Calculated properties

Calculations on substitutional P at the Zr site 4.3 Å below the Si-terminated ZrSi2(021) surface (axes c < a < b, P relaxes off the site) with r2SCAN+rVV10 on rescaled rev-vdW-DF2 geometries (remark: the same calculation in rev-vdW-DF2 missed its lab check on pure metals; reference state: metastable, as a structure with a displaced host atom lies lower) yield a ΔE_seg (this site minus the equivalent site at 4.6 Å depth) of 0.16 eV.
With HSE06, we obtain for P on Ti's site in rutile TiO2 in P42/mnm (remark: the host's gap is unsure; this method missed its lab check) a donor level (+/0) above Ev of 2.98 eV and a donor level (+/0) below Ec of 0.43 eV.
With PBEsol + defect scattering theory, we obtain for off-center H on Al's site in Al3Zr in I4/mmm (the 4c Al site, D023 structure) (remark: not checked against measurements) an orientationally averaged specific residual resistivity (dilute limit) of 12.5 μΩ cm per at.%.
With HSE06, we obtain for the (Ge_{Ga}–V_{Ga}) defect complex in β-Ga2O3 in C2/m (charge -1, spin 1/2, on the Ga site with 4 O at a mean 1.84 Å and the Ga site with 4 O at a mean 1.84 Å, about Cs symmetry, nucleus: Ga with 6 O at 1.91 to 2.05 Å, 2.05 Å from the atom with the most spin, mean of 2 alike) (remark: this charge is never the stable one; the isotropic part lacks core polarization) a principal value of A(⁶⁹Ga) closest to zero of -81.9 MHz, a ⁶⁹Ga A-tensor eigenvalue of intermediate magnitude of -85.5 MHz and a largest-magnitude principal value of the ⁶⁹Ga hyperfine tensor of -86.1 MHz.
Calculations on Ge_{Hf} in zircon-type HfSiO4 (charge -2, atom: Si with 4 O at 1.60 to 1.64 Å, 3.0 Å from the defect) with HSE06 ΔSCF on r2SCAN geometries (remark: such values missed their lab check; the frozen core may make Si's shifts 10 to 20% too large) yield a ΔBE(Si 2p) vs. defect-free bulk of -0.94 eV.
With r2SCAN, we obtain for an O atom (bonded to 2 In, 1 Ga and 1 Zn at 1.85 to 2.55 Å) in amorphous InGaZnO4 (defect-free, quenched sample 3) (remark: such values missed their lab check; a learned potential made the glass) a ¹⁷O quadrupolar coupling constant C_Q of 2.85 MHz and a ηQ of 0.81.
Calculations on the aqueous equilibrium [La(NH3)(H2O)7]³⁺ + H2O ⇌ [La(NH3)(OH)(H2O)7]²⁺ + H⁺ with PBE0-D3(BJ)/SMD//B3LYP-D4 with no outer waters and a literature proton hydration energy (remark: the same calculation in ωB97M-V/SMD missed its lab check; the method's mean absolute error on like measurements is 4.1 log units) yield an ionisation constant pKa at 25 °C of 13.5.
Calculations on K_{Ga} in alpha-GaN (overall spin moment 1 μB when the defect charge is -1, 0 μB when it is -2) with HISS + one-dimensional multiphonon theory with HSE06 coupling (remark: such values missed their lab check badly, and real capture can be far faster) yield an electron capture cross section by direct multiphonon emission at 300 K for the defect in charge state -1 of 1.1e-22 cm².
Calculations on orthorhombic Mo3CoB3 in Cmcm (crystal structure from r²SCAN, cell edges a, b, c in order of increasing length) with PBEsol + Boltzmann transport with a constant relaxation time (remark: the same calculation in r2SCAN missed its lab check on Hall coefficients for a constant mean free path; a component's sign depends on the scattering that is assumed) yield an ordinary Hall effect (OHE) coefficient in a weak a-axis magnetic field at 295 K (negative for electrons) of 3.61 ×10⁻¹⁰ m³/C, a normal Hall coefficient at 295 K (low field along b, negative for n-type conduction) of -0.874 ×10⁻¹⁰ m³/C, an ordinary Hall resistivity per unit field ρH/B at 295 K for weak B along c (negative for electron-like conduction) of -5.83 ×10⁻¹⁰ m³/C and an orientationally averaged weak-field ordinary Hall coefficient at 295 K of -1.03 ×10⁻¹⁰ m³/C.
Calculations on the reaction CFClBr2(g) + e⁻ → CFClBr⁻(g) + Br(g) with CCSD(T)//ωB97X-D3(BJ) (remark: not checked against measurements) yield a thermochemical onset at 0 K of 0.27 eV.
With r2SCAN, we obtain for the Th atom at the coherent Ir/Ru interface with Ir(111) ∥ Ru(0001) (1 solute per 0.77 nm², 1:1 surface unit cell match, twist angle 0°, Ru strain 0.5% and 0.5%) (remark: this method missed its lab check; an idealized interface, with no sites tried inside the Ru; the conductor would break within itself first) a solute-induced change in the work of separation per solute atom in the Rice-Wang model, solute on the Ir side after fracture (negative = embrittling) of -4.39 eV and a ΔW_sep (solute on the Ir fracture surface) of -0.92 J/m².
Calculations on Nb_{Si} in 4H-SiC in P63mc (4H structure, k site of the Si sublattice, defect charge +1, 1e20 defects per cm³, phonon-carrier scattering excluded, isotropic average) with r2SCAN + T-matrix and Boltzmann transport (remark: this method missed its lab check on dopants that give free carriers; the defect's scattering is probably a little low) yield a lattice thermal conductivity κL at 300 K for a boundary mean free path of 20 nm of 25.0 W m⁻¹ K⁻¹, a lattice thermal conductivity κL at 300 K for a boundary mean free path of 100 nm of 51.6 W m⁻¹ K⁻¹ and a lattice thermal conductivity κL at 300 K for a boundary mean free path of 1000 nm of 84.7 W m⁻¹ K⁻¹.
With HISS, we obtain for an O vacancy filled by one H in amorphous In2O3 (site average) (remark: a learned potential made the glass; not checked against measurements; in r2SCAN it would probably ionise first at some sites) an Ea,min of the single hop from H on metal to hydroxyl, q = +1 of 1.45 eV.
With ωB97M-V/SMD//B3LYP-D4, we obtain for oxidative attack by aqueous HOCl on the Ge–H bond of the Ge model cluster GeH(GeH3)2-H (concerted oxidation with 3 additional explicit waters, etchant concentration 1 mol L⁻¹) (remark: this method missed its lab check; B3LYP-D4 and ωB97M-V disagree, so the saddle may be misplaced; ωB97M-V's barriers for Ge and SiGe are far above those from measured etch rates) a gas-phase electronic contribution to ΔG‡ at 25 °C of 101.0 kJ mol⁻¹, a ΔΔG‡_solv (continuum model, 25 °C) of -19.6 kJ mol⁻¹, a zero-point correction to the Gibbs free energy barrier at 25 °C of -3.5 kJ mol⁻¹, a thermal enthalpy correction to ΔG‡ (excluding ZPE) at 25 °C of 3.8 kJ mol⁻¹ and a −TΔ‡S (25 °C) of 44.1 kJ mol⁻¹.
With r2SCAN, we obtain for Sr_{Hf} in orthorhombic HfO2 in Pca21 (ground-state configuration in each charge state) (remark: not checked against measurements) a charge-state -2 relaxation volume, Fermi level pinned to the valence band edge of 14.9 Å³, a charge-state -2 relaxation volume, Fermi level pinned to the conduction band edge of 11.4 Å³, a gradient of formation energy against tensile biaxial strain, (001) plane, charge -2, p-type limit (EF at VBM) of -268 meV/% and a strain derivative of the defect formation energy under uniaxial tension along [100], charge state -2, Fermi level at the VBM of -38 meV/%.
Calculations on gaseous Ni(iPr-amd) (name: (N,N'-diisopropylacetamidinato)nickel) with PBE0-D3(BJ)//ωB97X-D3(BJ) (remark: not checked against measurements; lacks the spin-orbit correction; not a one-electron transition, so may not be a spectrum's first strong band) yield a vertical detachment energy of the rearranged anion of 1.44 eV.
With r2SCAN+rVV10//rev-vdW-DF2, we obtain for AlH(acac) on Al/Sc-terminated Al3Sc(111) (acac: acetylacetonate) (remark: the same calculation in rev-vdW-DF2 missed its lab check) a formation energy (reference phases: Al(s), CH4(g), H2O(g), H2(g)) of 3.22 eV.
With r2SCAN+rVV10, we obtain for antipolar orthorhombic (Pbca) ZrO2 with La on 12.5% of the cation sites and compensating vacancies on 3.12% of the O sites, with the dopants clustered on neighbouring sites (Zr28La4O62 supercell, cell shape and volume relaxed to zero stress) a mean net Bader charge of La of 2.14 e, a mean net Bader charge of Zr of 2.68 e and a mean net Bader charge of O of -1.35 e.
Calculations on the aqueous conversion of [NbO2(OH)3]²⁻ (distorted trigonal bipyramidal, singlet) to [NbO3(OH)]²⁻ (tetrahedral, singlet) (water gained or lost referenced to the liquid) with r2SCAN-D4/SMD//B3LYP-D4 with no outer waters (remark: not checked against measurements) yield a change in standard Gibbs free energy at 25 °C of 15.2 kJ mol⁻¹.
Calculations on the reaction Si-C + H2 → Si-H + H-C of one molecule with one Si-C bond in non-crystalline SiC hydrogenated to 42 at.% H (cell formula Si40C44H60) (at one 1.97 Å bond picked for a low transition state, with the attacked Si bonded to 3 C and 1 Si, and the leaving C to 2 H and 2 Si at angles of 103°, 110° and 130° to the bond) with r2SCAN on r2SCAN+rVV10 geometries (remark: not checked against measurements; the glass is a bond-switching model) yield an energy of the pre-reaction complex relative to the gas-phase molecule and the bare glass of 0.83 eV.
Calculations on the ligand transfer F* + Hacac → acac* + HF, which hands acac to a top Zr atom (originally bonded to 5 F and 3 O) on F-terminated m-ZrO2(-111) (18.0 F nm⁻²) (1.33 nm² surface cell) with HSE06-D3(BJ)//r2SCAN+rVV10 (remark: not checked against measurements; other bonds change too; the starting site has a lower form; the surface is metastable, as it has a lower form) yield an energy change of reaction, separated reactants to products after desorption of -0.34 eV, a ΔE from separated reactants to adsorbed products, prior to desorption of -0.99 eV and a reaction energy of the product desorption step of 0.65 eV.
Calculations on an O atom (bonded to 1 In, 1 Ga and 1 Zn; to 2 Ga and 1 Zn without the defect; 1.47 Å from the defect) at interstitial H (charge -1; as a hydroxyl; nearest metals Ga at 2.3 Å, Zn at 2.5 Å, Ga at 2.6 Å, In at 2.8 Å and In at 2.8 Å) in amorphous oxide with a metal composition of In:Ga:Zn = 3:2:1 with LAK on r2SCAN geometries (remark: such values missed their lab check; a learned potential made the glass; metals trap two of the electrons, and in HSE06 such forms are almost never as stable as charge +1; includes a lasting rearrangement of the glass) yield a ¹⁷O quadrupolar coupling constant C_Q of -4.08 MHz.
Calculations on dissociative ionization of gaseous IrO2(OH)2 into IrO(OH)2 + O⁺ + 2 e⁻ by electron impact with r2SCAN-D4//ωB97X-D3(BJ) (remark: not checked against measurements) yield a thermochemical onset at 0 K of 17.38 eV.
Calculations on the reaction 1/2 Cl2(g) → Cl(surface) on rearranged form of bare C54-TiSi2(001), after adsorbing 5.1 Cl per nm² (1.57 nm² cell) with r2SCAN+rVV10 (remark: not checked against measurements; a rebuilt layer, which a real surface needn't reach) yield a ΔEr averaged over coverage from 0 to this value of -2.79 eV and an average ΔE of reaction over the coverage range from 3.8 per nm² to the present coverage of -2.80 eV.
With B3LYP-D4/C-PCM with no outer waters, we obtain for [Ga(H3SiO4)(H2O)5]²⁺ in aqueous solution (octahedral, singlet, ligand bound by 1 O, protonated at O ×3; ligand, in any protonation state: silicate) an O–H bond length for the most positively charged H of 0.974 Å, an E_ZPE of 460.5 kJ mol⁻¹ and a coordination number of gallium of 6.
With ωB97M-V//ωB97X-D3(BJ), we obtain for the gas-phase dissociation RuF3(NH2)⁻ → RuF2(NH2) + F⁻ (remark: not checked against measurements; a ground state's spin is unsure) a ΔE_diss(0 K) of 3.60 eV.
Calculations on the gas-phase reaction ZnH(OiPr) → ZnH(OH) + propene with transition-state theory on CCSD(T)//PBE0-D3(BJ) (remark: not checked against measurements) yield a log10 k∞ (s⁻¹) at 200 °C of -14.9, a log10 k∞ (s⁻¹) at 300 °C of -9.8 and a log10 k∞ (s⁻¹) at 400 °C of -6.2.
Calculations on an O vacancy (charge 0; 4.7 Å into the amorphous SiO2 from the interface; nearest its centre are Si at 1.2 Å, Si at 1.4 Å and O at 2.1 Å) in a stack of SiO2/Si0.75Ge0.25(110) strained to Si with PBEsol on HSE06 geometries (remark: atoms' shifts narrowly missed their lab check; one small model of the interface) yield an initial-state contribution to the defect-induced O 1s binding-energy shift of an atom 3.3 Å from the defect's center of -0.02 eV, an initial-state contribution to the defect-induced Si 2p binding-energy shift of an atom 3.4 Å from the defect's center of 0.04 eV, an initial-state contribution to the defect-induced Si 2p binding-energy shift of an atom 3.6 Å from the defect's center of 0.03 eV, an initial-state contribution to the defect-induced O 1s binding-energy shift of an atom 3.7 Å from the defect's center of -0.06 eV and an initial-state contribution to the defect-induced Si 2p binding-energy shift of an atom 3.7 Å from the defect's center of -0.07 eV.
Calculations on gaseous P(CF3) (name: (trifluoromethyl)phosphorus) with ωB97M-V//ωB97X-D3(BJ) (remark: the singlet is spin-contaminated, so the true gap is probably about twice this) yield a singlet–triplet electronic energy gap (ES − ET) of 0.41 eV.
With r2SCAN, we obtain for interstitial Al in ferroelectric LiNbO3 in R3c (remark: the guest may have taken a host atom's site) a nearest-neighbour Al–O distance, charge state +3 of 1.88 Å.
Calculations on an O atom (bonded to 1 Ga and 2 Zn at 1.78 to 1.96 Å) in amorphous oxide with a metal composition of In:Ga:Zn = 2:1:2 (pristine, quenched model 2) with LAK on r2SCAN geometries (remark: such values missed their lab check; a learned potential made the glass) yield a ¹⁷O quadrupolar coupling constant C_Q of 4.90 MHz.
Calculations on the gas-phase reaction Al(CH3CH(CH2)CH3)2F → AlH(CH3CH(CH2)CH3)F + CH3C(CH2)CH3 with transition-state theory on CCSD(T)//PBE0-D3(BJ) with Lindemann falloff (remark: the same calculation in ωB97M-V missed its lab check on main-group rates) yield a log10 k(T, p) in s⁻¹ for T = 300 °C, p = 100 Pa, bath gas N2 of 1.4.